Calculated properties

| compound | symmetry | system | functional | remark | result |
|---|---|---|---|---|---|
| orthorhombic Si1 Ti1 | Pnma | Ir diffusion by exchange with a vacancy, Si-site substitution plus Si vacancy, b < c < a cell convention | r²SCAN | - | Bader charge on Ir in the most stable configuration -2.35 e; local magnetic moment on Ir in the most stable configuration 0 μ_B; relaxation volume Ω_rel of the lowest-energy state 2.6 Å3; shortest Ir-Si distance in the lowest-energy state 2.42 angstrom; shortest Ir-Ti distance in the lowest-energy state 2.46 angstrom |
| amorphous gallium-zinc oxide (5:1 Ga:Zn) | - | Ga atom (bonded to 5 O; 3.26 Å from the defect) at interstitial H (charge +1; as a hydroxyl; nearest metals Ga at 2.5 Å, Ga at 2.6 Å, Ga at 2.6 Å, Ga at 2.7 Å and Ga at 3.3 Å) | r²SCAN | such values missed their lab check; a learned potential made the glass; includes a lasting rearrangement of the glass | ⁷¹Ga QCC (C_Q) -16.1 MHz; quadrupolar asymmetry 0.56 |
| alpha-Al2O3 | R-3c | Ga on the Al site neighboring a missing Al atom (GaAl–VAl), charge 0, spin 3/2, about C1 symmetry, nucleus: Al with 6 O at 1.82 to 1.98 Å, 4.69 Å from the atom with the most spin, mean of 2 alike | PBEsol on HSE06 geometries | a state with opposed spins is lower; the ground state is unsure; the isotropic part lacks core polarization | a_iso(²⁷Al) -6.25 MHz; axial part b of the aluminum-27 hyperfine interaction (A∥ = A_iso + 2b) 0.34 MHz |
| wurtzite CdSe | P63mc | Au on Cd's site | r2SCAN+rVV10 with HSE06 band edges + a polaron self-interaction correction | spin-orbit coupling matters here, and is left out; less sure for a partly filled d or f shell; may be too deep; this method missed its lab check | acceptor ionization energy (0/-) 0.93 eV; (0/-) CTL below the CBM 0.65 eV |
| gas-phase dissociative ionization e⁻ + V(NtBu)Br3 → VBr3 + NtBu⁺ (rearranged) + 2 e⁻ | - | - | B2GP-PLYP-D3(BJ)//ωB97X-D3(BJ) | not checked against measurements; the double hybrid and the other functionals disagree; an electronic state is unsure | Eth (thermochemical, 0 K) 11.53 eV |
| wurtzite AlN | P63mc | Hf on Al's site next to interstitial N, charge +1, spin 1/2, about C1 symmetry, nucleus: N with 1 N at 1.34 Å, 2 Al at 1.86 to 1.93 Å and 1 Hf at 2.14 Å, part of the defect, 1.34 Å from the atom with the most spin | DD-PBE0 on HSE06 geometries | - | isotropic hyperfine parameter A_iso of ¹⁴N 7.21 MHz; axial part b of the ¹⁴N hyperfine interaction (A∥ = a_iso + 2b) 15.9 MHz; ¹⁴N NQCC -3.27 MHz; site spin magnetisation (Voronoi-cell integration) 0.271 electrons |
| zincblende ZnS | - | Ti interstitial (Ti_i) | DD-RSH-CAM | a lower state may be missing; the guest may have taken a host atom's site; this method missed its lab check | q_min (lowest stable charge state) 0.00 e |
| vertically stacked bilayer of SnSSe over SnSe2 (SnSSe ordered S-Sn-Se from below) at the midway point between AbC AcB and AbC BaC stacking | - | site order bottom to top, uppercase = anion, coherently strained layers | HSE06-D3(BJ) on r2SCAN+rVV10 geometries | not checked against measurements; sensitive to the layer spacing, which this method didn't relax | energy difference relative to the AbC AcB stacking configuration 26.59 meV per unit cell |